Task: estimate the DFT (PBEsol) result for a neutral Ge vacancy (site 6 of 8) in Sn5Ge8Si (Cm) (42-atom cell).
Answer: electronic density of states near the Fermi level (within about 0.4 eV) 0.193 states/eV per atom